DFT results

According to r²SCAN on r²SCAN+rVV10 geometries, an F atom (bonded to Si of the surface; 2.0 Å below the adsorbate-free surface's top heavy atom) of reacted SF4 (split into F2S (with no bond to the surface) and 2 × F (on Si)) on Cl-terminated Si(100)-(2×1) (one Cl per dimer atom) (coverage 0.85 per nm²) (remark: other products may be lower) has a net Bader charge of the fluorine atom in the ground state of -0.89 e, a Bader atomic charge q(F) in the core-hole final state, hole charge counted of -0.11 e and a Bader electrons gained by the adsorbate upon core-hole creation (overestimates the charge transfer) of 0.17.
According to r²SCAN on r²SCAN+rVV10 geometries, a surface F atom (bonded to 2 Hf; 0.2 Å below the adsorbate-free surface's top heavy atom; one of 3 alike) beside intact adsorbed SiH(NMe2)3 on F-terminated m-HfO2(-111) (18.3 F nm⁻²) (coverage 0.76 per nm²) (remark: the surface is metastable, as it has a lower form; a bond of the surface opens) has a net Bader charge of the fluorine atom in the ground state of -0.76 e, a Bader atomic charge q(F) in the core-hole final state, hole charge counted of -0.01 e and an initial-state F 1s CLS range over like atoms (max − min) of 0.50 eV.